We ran r2SCAN ΔSCF on an O atom (of a hydroxyl; neighbours Zn at 2.00 Å (which has 5 O), Zn at 2.03 Å (4 O), Zn at 2.04 Å (3 O); H at 0.996 Å; 1.0 Å from the defect) at interstitial H (charge -1; as a hydroxyl; nearest metals Zn at 2.2 Å, Ga at 2.5 Å, Zn at 2.5 Å, Zn at 2.7 Å and Ga at 3.0 Å) in amorphous gallium zinc oxide with an atomic Ga:Zn ratio of 1:1 (remark: a learned potential made the glass; metals trap two of the electrons; without the cell's charged background, about 0.2 eV higher per unit of positive charge) and found that its O 1s core-level binding energy shift relative to the O average in the defect-free film is 0.04 eV.
When an O atom (of a hydroxyl; neighbours Ga at 1.88 Å (which has 4 O), In at 2.22 Å (5 O); H at 0.978 Å; 0.98 Å from the defect) at interstitial H (charge +1; as a hydroxyl; nearest metals Ga at 2.3 Å, Zn at 2.5 Å, In at 2.6 Å, Ga at 3.0 Å and In at 3.2 Å) in non-crystalline In–Ga–Zn oxide with [In]:[Ga]:[Zn] = 2:3:1 is calculated with HSE06 ΔSCF on r2SCAN geometries (remark: a learned potential made the glass; without the cell's charged background, about 0.2 eV higher per unit of positive charge), the O 1s core-level binding energy shift relative to the O average in the defect-free film is 1.79 eV.
We ran HSE06 ΔSCF on r2SCAN+rVV10 geometries on an O atom (in CHO2; bonded to C, and to Hf of the surface; one of 2 alike) of reacted HCOOH (split into CHO2 (on Hf) and H (on O)) on bare (001) surface of monoclinic HfO<sub>2</sub> (adsorbed at a surface density of 0.95 × 10¹⁴ per cm²) (remark: not checked against measurements; the surface is metastable, as it has a lower form; other products may be lower) and found that its O 1s XPS chemical shift referenced to the O atom bonded to C in the free HCOOH molecule is -0.54 eV.
We ran PBEsol ΔSCF on r2SCAN geometries on In on Ga's site next to interstitial O in beta-Ga2O3 (C2/m) (charge -2, on the O site with 3 Ga at 1.84 to 1.94 Å and the Ga site with 6 O at 1.94 to 2.07 Å, atom: O with 2 Ga at 1.93 to 1.95 Å, 1 In at 2.16 Å and 2 O at 2.40 to 2.46 Å, part of the defect) (remark: such values missed their lab check) and found that its O 1s XPS chemical shift vs. the mean of all oxygen sites in the defect-free crystal is -2.31 eV.
When an O atom (neighbours Zn at 1.95 Å (which has 3 O), In at 2.10 Å (5 O), In at 2.28 Å (6 O), In at 2.32 Å (5 O); 2.02 Å from the defect) at an O vacancy holding one H (charge +1; as H on metal; the missing O was bonded to 2 In and 2 Zn; nearest metals Zn at 1.9 Å, Zn at 2.0 Å, In at 2.2 Å, In at 2.4 Å and Ga at 3.3 Å) in non-crystalline In–Ga–Zn oxide with [In]:[Ga]:[Zn] = 5:1:3 is calculated with r2SCAN ΔSCF (remark: not checked against measurements; a learned potential made the glass; without the cell's charged background, about 0.2 eV higher per unit of positive charge), the O 1s core-level binding energy shift relative to the O average in the defect-free film is -0.06 eV.
We ran HSE06 ΔSCF on r2SCAN geometries on an O atom (neighbours In at 2.07 Å (which has 5 O), In at 2.15 Å (5 O), In at 2.21 Å (6 O), In at 2.30 Å (6 O)) in amorphous In<sub>2</sub>O<sub>3</sub> (pristine structure from quench run 5) (remark: not checked against measurements; a learned potential made the glass) and found that its O 1s core-level binding energy shift relative to the O average in the defect-free film is 0.26 eV.
We ran HSE06 ΔSCF on r2SCAN geometries on an O atom (neighbours Zn at 1.94 Å (which has 4 O), Zn at 2.03 Å (4 O), Zn at 2.11 Å (4 O), In at 2.13 Å (6 O); 3.46 Å from the defect) at an O vacancy (charge +2; the missing O was bonded to 2 In and 2 Zn; nearest metals Zn at 2.1 Å, In at 2.2 Å, In at 2.3 Å, Zn at 2.5 Å and Ga at 2.7 Å) in a-InGaZnO<sub>4</sub> model prepared by cooling at 3 K/ps (remark: not checked against measurements; a learned potential made the glass; includes a lasting rearrangement of the glass; without the cell's charged background, about 0.2 eV higher per unit of positive charge) and found that its O 1s core-level binding energy shift relative to the O average in the defect-free film is -0.27 eV.
When a surface O atom (bonded to 4 La; 0.6 Å below the adsorbate-free surface's top heavy atom) beside intact adsorbed pyridine on pristine hexagonal La<sub>2</sub>O<sub>3</sub>(0001) (adsorbed at a surface density of 0.83 × 10¹⁴ per cm²) is calculated with r2SCAN ΔSCF on r2SCAN+rVV10 geometries (remark: its lab check passed, but had no case like this; the substrate's O line converged slowly; a little less sure, as it converged slowly), the O 1s relative binding energy (substrate line set to zero) is -0.15 eV and the O 1s XPS shift due to final-state effects, measured from the substrate's own peak is 0.05 eV.
We ran r2SCAN ΔSCF on an O atom (of a hydroxyl; neighbours Zn at 2.12 Å (which has 4 O), In at 2.13 Å (5 O), In at 2.25 Å (6 O); H at 1.023 Å; 1.02 Å from the defect) at interstitial H (charge +1; as a hydroxyl; nearest metals In at 2.6 Å, In at 2.7 Å, In at 2.7 Å, Zn at 2.8 Å and In at 2.9 Å) in amorphous indium zinc oxide with an atomic In:Zn ratio of 2:1 (remark: a learned potential made the glass; includes a lasting rearrangement of the glass; without the cell's charged background, about 0.2 eV higher per unit of positive charge) and found that its O 1s core-level binding energy shift relative to the O average in the defect-free film is 1.38 eV.
We ran PBEsol ΔSCF on HSE06 geometries on an O atom (bonded to 3 Si at 1.74 to 1.81 Å; 4.7 Å from the defect's centre; 5.6 Å into the amorphous SiO2 from the interface at the C face (000-1) of 4H-SiC) at an O vacancy (charge +2; 2.5 Å into the amorphous SiO2 from the interface at the C face (000-1) of 4H-SiC) in a stack of SiO<sub>2</sub>/4H-SiC structure with polar interfaces (remark: atoms' shifts narrowly missed their lab check; one small model of the interface; atoms move off their sites; not converged with the cell's size) and found that its O 1s core-level shift (CLS) referenced to the same atom in the defect-free cell is 2.84 eV and its O 1s initial-state shift referenced to the same atom without the defect is 3.22 eV.
We ran LAK ΔSCF on r2SCAN geometries on an O atom (of a hydroxyl; neighbours Ga at 1.84 Å (which has 4 O), Zn at 2.03 Å (4 O); H at 0.987 Å; 0.99 Å from the defect) at interstitial H (charge +1; as a hydroxyl; nearest metals Zn at 2.3 Å, Zn at 2.4 Å, Zn at 2.4 Å, Ga at 2.6 Å and Zn at 3.1 Å) in amorphous gallium zinc oxide with an atomic Ga:Zn ratio of 1:5 (remark: a learned potential made the glass; includes a lasting rearrangement of the glass; without the cell's charged background, about 0.2 eV higher per unit of positive charge) and found that its O 1s core-level binding energy shift relative to the O average in the defect-free film is 1.30 eV.
We ran HSE06 ΔSCF on r2SCAN geometries on an O atom (neighbours In at 2.12 Å (which has 5 O), In at 2.21 Å (5 O), In at 2.21 Å (6 O), In at 2.23 Å (6 O); 2.67 Å from the defect) at an O vacancy (charge 0; the missing O was bonded to 4 In; nearest metals In at 1.8 Å, In at 2.0 Å, In at 2.4 Å, In at 2.6 Å and In at 3.3 Å) in amorphous indium gallium oxide with an atomic In:Ga ratio of 3:1 (remark: not checked against measurements; a learned potential made the glass; it may ionize in a larger cell) and found that its O 1s core-level binding energy shift relative to the O average in the defect-free film is -0.04 eV.